| Compound | Space group | System | Theory | Result | expt. |
|---|---|---|---|---|---|
| vanadium dioxide fluoride | P1 | - | r2SCAN | crystallographic density Dx 3.51 g/cc; cohesive energy per atom 5.45 eV/atom | - |
| lithium alanate | Pnc2 | - | r2SCAN | crystallographic density Dx 1.26 g/cc; energy relative to the most stable decomposition products 6 meV/atom; cohesive energy per atom 2.64 eV/atom | LiAlH4 (P21/c): cohesive energy 1472.7 kJ/mol (standard enthalpy of atomisation at 298 K); LiAlH4 (phase not stated): density 0.917 g/cm³ (298 K, monoclinic) |
| Ca2O6PdZr | P21/m | - | r2SCAN | crystallographic density Dx 5.09 g/cc; energy relative to the most stable decomposition products 44 meV/atom; cohesive energy per atom 5.70 eV/atom | - |
| MoO7Zr2 | P21/c | - | r2SCAN+rVV10 | crystallographic density Dx 5.36 g/cc; energy relative to the most stable decomposition products 49 meV/atom; cohesive energy per atom 6.86 eV/atom; electronic DOS g(EF) 0.06 per eV per atom | - |
| CaAs2Se4 | P4/mmm | - | r2SCAN | crystallographic density Dx 4.44 g/cc; energy relative to the most stable decomposition products 158 meV/atom; cohesive energy per atom 3.17 eV/atom; electronic DOS g(EF) 0.05 per eV per atom | - |
| SnTc3 | Pmmn | - | r2SCAN | crystallographic density Dx 10.95 g/cc; cohesive energy per atom 5.37 eV/atom; electronic DOS g(EF) 0.757 per eV per atom | - |
| Hf7Mg3N14Na3Ta | R3 | - | r2SCAN | crystallographic density Dx 9.02 g/cc; cohesive energy per atom 6.11 eV/atom | - |
| CuPd5V2 | P4/mmm | - | r2SCAN | crystallographic density Dx 10.17 g/cc; energy relative to the most stable decomposition products 19 meV/atom; cohesive energy per atom 4.47 eV/atom; electronic DOS g(EF) 0.57 per eV per atom | - |
| Ag3B3Hf2 | Cmcm | - | r2SCAN | crystallographic density Dx 11.07 g/cc; energy relative to the most stable decomposition products 19 meV/atom; cohesive energy per atom 5.58 eV/atom; electronic DOS g(EF) 0.18 per eV per atom | - |
| zinc zirconate | Pca21 | - | r2SCAN | crystallographic density Dx 6.02 g/cc; energy relative to the most stable decomposition products 62 meV/atom; cohesive energy per atom 5.97 eV/atom | - |
| GeN4Zr2 | I-42d | - | r2SCAN | crystallographic density Dx 5.63 g/cc; cohesive energy per atom 6.06 eV/atom | - |
| Cr3Zn | Pm-3n | - | r2SCAN | crystallographic density Dx 6.50 g/cc; energy relative to the most stable decomposition products 153 meV/atom; cohesive energy per atom 2.87 eV/atom; electronic DOS g(EF) 0.44 per eV per atom | - |
| Br7IrPt | P-1 | - | r2SCAN+rVV10 | crystallographic density Dx 6.45 g/cc; energy relative to the most stable decomposition products 2 meV/atom; cohesive energy per atom 3.02 eV/atom | - |
| MgNiO(BO3) | P21/c | - | r2SCAN+U | crystallographic density Dx 4.06 g/cc; energy relative to the most stable decomposition products 27 meV/atom | - |
| Ge5Mn3Zn2 | Cmcm | - | r2SCAN | crystallographic density Dx 6.10 g/cc; energy relative to the most stable decomposition products 107 meV/atom; cohesive energy per atom 3.19 eV/atom; electronic DOS g(EF) 0.32 per eV per atom | - |
| N2O3Zr3 | Cmcm | - | r2SCAN | crystallographic density Dx 5.06 g/cc; energy relative to the most stable decomposition products 7 meV/atom; cohesive energy per atom 7.30 eV/atom | - |
| O5SiSnZn | P-1 | - | r2SCAN+rVV10 | crystallographic density Dx 5.41 g/cc; energy relative to the most stable decomposition products 88 meV/atom; cohesive energy per atom 5.25 eV/atom | - |
| CuGaP | Amm2 | spin polarization neglected | r2SCAN+rVV10 | crystallographic density Dx 5.32 g/cc; cohesive energy per atom 3.89 eV/atom; electronic DOS g(EF) 0.111 per eV per atom | - |
| Ca3O5Zr | P3 | - | r2SCAN | crystallographic density Dx 3.91 g/cc; energy relative to the most stable decomposition products 90 meV/atom; cohesive energy per atom 6.25 eV/atom | - |
| Mg4Mo2O9 | C2/c | - | r2SCAN+U | crystallographic density Dx 4.51 g/cc; energy relative to the most stable decomposition products 41 meV/atom | - |
| CrNb5O4 | P4/mmm | - | r2SCAN | crystallographic density Dx 7.37 g/cc; energy relative to the most stable decomposition products 153 meV/atom; cohesive energy per atom 6.32 eV/atom; electronic DOS g(EF) 0.44 per eV per atom | - |
| Y4Ge | I4/mmm | - | r2SCAN | crystallographic density Dx 4.27 g/cc; cohesive energy per atom 4.27 eV/atom; electronic DOS g(EF) 0.788 per eV per atom | - |
| GeSi2Se6 | P21/c | - | r2SCAN+rVV10 | crystallographic density Dx 4.12 g/cc; energy relative to the most stable decomposition products 3 meV/atom; cohesive energy per atom 3.76 eV/atom | - |
| Li3IrO3 | P42/mnm | - | r2SCAN | crystallographic density Dx 6.21 g/cc; energy relative to the most stable decomposition products 56 meV/atom; cohesive energy per atom 4.50 eV/atom | - |
| O7RuSi2 | I4/m | - | r2SCAN+rVV10 | crystallographic density Dx 3.29 g/cc; energy relative to the most stable decomposition products 206 meV/atom; cohesive energy per atom 5.63 eV/atom | - |
| Ag2GeHgTe4 | P-42c | - | r2SCAN+rVV10 | crystallographic density Dx 6.54 g/cc; energy relative to the most stable decomposition products 32 meV/atom; cohesive energy per atom 2.71 eV/atom; electronic DOS g(EF) 0.14 per eV per atom | - |
| CaCdO3TeV | P4/nmm | - | r2SCAN | crystallographic density Dx 5.70 g/cc; energy relative to the most stable decomposition products 355 meV/atom; cohesive energy per atom 4.63 eV/atom; electronic DOS g(EF) 0.38 per eV per atom | - |
| BaIn4La | Pmma | - | r2SCAN | crystallographic density Dx 6.63 g/cc; energy relative to the most stable decomposition products 47 meV/atom; cohesive energy per atom 3.21 eV/atom; electronic DOS g(EF) 0.65 per eV per atom | - |
| MnGeO3 | R3c | - | r2SCAN | crystallographic density Dx 5.92 g/cc; energy relative to the most stable decomposition products 89 meV/atom; cohesive energy per atom 4.93 eV/atom | MnGeO3 (orthopyroxene, Pbca): density 4.777 g/cm³ (calculated from lattice constants, X-ray diffraction) |
| NdO6Sc2Y | P42/nmc | - | r2SCAN | crystallographic density Dx 5.48 g/cc; energy relative to the most stable decomposition products 57 meV/atom | - |
| AlP4Ti3 | P-3m1 | - | r2SCAN+rVV10 | crystallographic density Dx 3.70 g/cc; energy relative to the most stable decomposition products 83 meV/atom; cohesive energy per atom 5.18 eV/atom; electronic DOS g(EF) 0.35 per eV per atom | - |
| Nb2CuB2 | P4/mbm | no spin | r2SCAN | crystallographic density Dx 7.86 g/cc; cohesive energy per atom 6.36 eV/atom; electronic DOS g(EF) 0.293 per eV per atom | - |